DFT results

- freestanding β-phase ZrNCl monolayer with one Cl atom replaced by O: rev-vdW-DF2 (remark: a carrier spreads over the cell; not checked against measurements) formation energy when neutral (from O2 gas and Cl2 gas) 0.64 eV
- N on S's site beside a vacancy of S across the layer in free-standing monolayer 2H-MoS2: HSE (remark: a lower bound, as the guest's own compounds aren't counted; not checked against measurements) formation energy when neutral (Mo-rich, with N from N2 gas) 1.26 eV, formation energy when neutral (S-rich, with N from N2 gas) 4.18 eV
- Mn-for-Zr substitution in a freestanding 1T-phase ZrS2 monolayer: r²SCAN+rVV10 (remark: a lower bound, as the guest's own compounds aren't counted; not checked against measurements) formation energy when neutral (Zr-rich, with Mn from α-Mn) 3.56 eV, formation energy when neutral (S-rich, with Mn from α-Mn) -1.63 eV
- 4% biaxially tensile-strained free-standing ML 2H-WSe2 containing one Cl_Se defect: HSE (remark: depends on the cell's size; a lower bound, as the guest's own compounds aren't counted; not checked against measurements) formation energy when neutral (W-rich, with Cl from Cl2 gas) 0.42 eV, formation energy when neutral (Se-rich, with Cl from Cl2 gas) 1.32 eV
- an adatom of Ti on the S face on free-standing monolayer WSSe (Janus 2H): r²SCAN+rVV10 (remark: not checked against measurements) formation energy when neutral (from hcp Ti) 2.15 eV
- H on S's site in free-standing monolayer GaS: r²SCAN+rVV10 (remark: not checked against measurements) formation energy when neutral (from H2 gas and α-S) 3.40 eV
- an adatom of Pt on free-standing monolayer h-BN: HSE (remark: a hybrid suits the metal reservoir poorly; not checked against measurements) formation energy when neutral (from fcc Pt) 3.71 eV
- free-standing 2H-WS2 ML with Hf at one W site and an H atom adsorbed beside it: rev-vdW-DF2 (remark: the same atoms are lower as another defect; a lower bound, as the guest's own compounds aren't counted; not checked against measurements) formation energy when neutral (W-rich, with Hf from hcp Hf and H from H2 gas) 0.04 eV, formation energy when neutral (S-rich, with Hf from hcp Hf and H from H2 gas) -2.45 eV
- single Pt adatom on a freestanding 1T-HfS2 monolayer: HSE (remark: a hybrid suits the metal reservoir poorly; not checked against measurements) formation energy when neutral (from fcc Pt) 0.99 eV
- Re-for-Mo substitution in a freestanding 2H-phase MoSe2 monolayer: r²SCAN+rVV10 (remark: not checked against measurements) formation energy when neutral (from hcp Re and bcc Mo) 1.87 eV
- Ge substitutional at the In site of freestanding single-layer InSe: rev-vdW-DF2 (remark: a lower bound, as the guest's own compounds aren't counted; not checked against measurements) formation energy when neutral (In-rich, with Ge from diamond-structure Ge) 1.27 eV, formation energy when neutral (Se-rich, with Ge from diamond-structure Ge) 0.38 eV
- Mo vacancy–H adatom complex in freestanding monolayer 2H-MoTe2: HSE (remark: the same atoms are lower as another defect; a lower bound, as the guest's own compounds aren't counted; not checked against measurements) formation energy when neutral (Mo-rich, with H from H2 gas) 4.22 eV, formation energy when neutral (Te-rich, with H from H2 gas) 3.22 eV
- Se substitutional at the Ga site of freestanding single-layer GaSe: rev-vdW-DF2 (remark: not checked against measurements) formation energy when neutral (from solid Se and solid Ga) 2.58 eV, formation energy when neutral (Ga-rich) 3.64 eV, formation energy when neutral (Se-rich) 1.52 eV
- substrate-free 1L black phosphorus (phosphorene) with one adsorbed O atom: rev-vdW-DF2 (remark: not checked against measurements) formation energy when neutral (from O2 gas) -2.18 eV
- N substitutional at the W site of freestanding single-layer WSi2N4: rev-vdW-DF2 (remark: not checked against measurements) formation energy when neutral (from N2 gas and bcc W) 9.63 eV
- Al-for-Sn substitution in a freestanding 1T-phase SnS2 monolayer: r²SCAN+rVV10 (remark: a lower bound, as the guest's own compounds aren't counted; not checked against measurements) formation energy when neutral (Sn-rich, with Al from fcc Al) -0.17 eV, formation energy when neutral (S-rich, with Al from fcc Al) -1.55 eV